| formula | system | theory | remark | ⁶⁹Ga isotropic HFC constant [MHz] | principal ⁶⁹Ga hyperfine coupling constant of smallest magnitude [MHz] | principal ⁶⁹Ga hyperfine coupling constant of intermediate magnitude [MHz] | ⁶⁹Ga hyperfine principal value (largest in magnitude) [MHz] |
|---|---|---|---|---|---|---|---|
| glassy Ga2O3 | Ga atom (neighbours O at 1.85, 1.88 and 1.93 Å; H at 2.05 Å; nearest metal Ga at 3.09 Å; 1.83 Å from the defect) with the most spin in its sphere at an O vacancy holding one H (charge 0; as H on metal; the missing O was bonded to 3 Ga; nearest metals Ga at 1.8 Å, Ga at 2.2 Å, Ga at 2.2 Å, Ga at 3.0 Å and Ga at 3.2 Å) | LAK on r2SCAN geometries | not checked against measurements; a learned potential made the glass; the isotropic part lacks core polarization; this form is never the stable one in HSE06 | 4256 | 4181 | 4186 | 4401 |
| amorphous gallium-zinc oxide (2:1 Ga:Zn) | Ga atom (neighbours O at 1.82, 1.83, 1.83 and 1.85 Å; nearest metal Zn at 3.03 Å; 4.66 Å from the defect) at an O vacancy holding one H (charge 0; as H on metal; the missing O was bonded to 3 Ga; nearest metals Ga at 1.7 Å, Ga at 1.7 Å, Ga at 2.0 Å, Ga at 3.3 Å and Zn at 3.4 Å) | LAK on r2SCAN geometries | not checked against measurements; a learned potential made the glass; the isotropic part lacks core polarization; this form is never the stable one in HSE06 | 40.0 | 37.9 | 38.3 | 43.8 |
| InGaZnO4 quenched into the amorphous state at 270 K ps⁻¹ | Ga atom (neighbours O at 1.81, 1.83, 1.89 and 1.93 Å; H at 2.04 Å; nearest metal Zn at 3.13 Å; 2.04 Å from the defect) at interstitial H (charge 0; as H on metal; nearest metals Zn at 1.8 Å, Ga at 2.0 Å, Zn at 2.7 Å, In at 3.1 Å and Ga at 3.1 Å) | r2SCAN | a learned potential made the glass; the structure isn't a minimum in HSE06; this method's Ga and In couplings were 30 to 70% too small in two measured radicals; the isotropic part lacks core polarization; this form is never the stable one in HSE06 | -142 | -132 | -144 | -150 |
| a-InGaZnO (In:Ga:Zn = 1:2:1) | Ga atom (neighbours O at 1.85, 1.85 and 1.86 Å; nearest metal Zn at 3.05 Å; 1.82 Å from the defect) with the most spin in its sphere at an O vacancy (charge +1; the missing O was bonded to 1 In, 2 Ga and 1 Zn; nearest metals Ga at 1.8 Å, Zn at 2.3 Å, Ga at 2.4 Å, In at 2.5 Å and Ga at 3.6 Å) | LAK on r2SCAN geometries | not checked against measurements; a learned potential made the glass; the isotropic part lacks core polarization; this form is never the stable one in HSE06 | 2143 | 2069 | 2069 | 2293 |
| amorphous indium-gallium oxide (1:5 In:Ga) | Ga atom (neighbours O at 1.82, 1.83, 1.84 and 1.88 Å; nearest metal Ga at 3.03 Å; 3.05 Å from the defect) at interstitial H (charge 0; as H on metal; nearest metals Ga at 2.1 Å, Ga at 2.1 Å, Ga at 2.6 Å, Ga at 3.0 Å and Ga at 3.1 Å) | r2SCAN | a learned potential made the glass; this method's Ga and In couplings were 30 to 70% too small in two measured radicals; the isotropic part lacks core polarization; this form is never the stable one in HSE06 | -18.9 | -17.6 | -19.2 | -19.9 |
| amorphous gallium-zinc oxide (5:1 Ga:Zn) | Ga atom (neighbours O at 1.90, 1.91, 1.94 and 1.95 Å; nearest metal Ga at 2.66 Å; 2.36 Å from the defect) at an O vacancy (charge +1; the missing O was bonded to 3 Ga; nearest metals Ga at 1.9 Å, Ga at 2.1 Å, Ga at 2.4 Å, Ga at 2.4 Å and Ga at 3.2 Å) | r2SCAN | not checked against measurements; a learned potential made the glass; this method's Ga and In couplings were 30 to 70% too small in two measured radicals; the isotropic part lacks core polarization; this form is never the stable one in HSE06 | 967 | 920 | 925 | 1057 |
| amorphous gallium-zinc oxide (1:2 Ga:Zn) | Ga atom (neighbours O at 1.80, 1.84 and 1.87 Å; nearest metal Zn at 2.89 Å; 1.73 Å from the defect) with the most spin in its sphere at an O vacancy (charge +1; the missing O was bonded to 2 Ga and 1 Zn; nearest metals Ga at 1.7 Å, Zn at 1.9 Å, Zn at 2.5 Å, Ga at 3.2 Å and Zn at 3.6 Å) | HSE06 on r2SCAN geometries | not checked against measurements; a learned potential made the glass; this method's Ga and In couplings were 30 to 70% too small in two measured radicals; the isotropic part lacks core polarization; this form is never the stable one in HSE06 | 1414 | 1346 | 1347 | 1548 |
| a-InGaZnO (In:Ga:Zn = 1:4:1) | Ga atom (neighbours O at 1.87, 1.94, 1.94, 1.97, 2.14 and 2.32 Å; nearest metal Ga at 2.90 Å; 4.03 Å from the defect) at interstitial H (charge 0; as a hydroxyl; nearest metals Ga at 2.1 Å, Ga at 2.4 Å, Zn at 2.4 Å, Ga at 2.6 Å and Ga at 3.3 Å) | r2SCAN | not checked against measurements; a learned potential made the glass; it may ionize in a larger cell; this method's Ga and In couplings were 30 to 70% too small in two measured radicals; the isotropic part lacks core polarization; this form is never the stable one in HSE06 | 75.0 | 73.3 | 73.6 | 78.1 |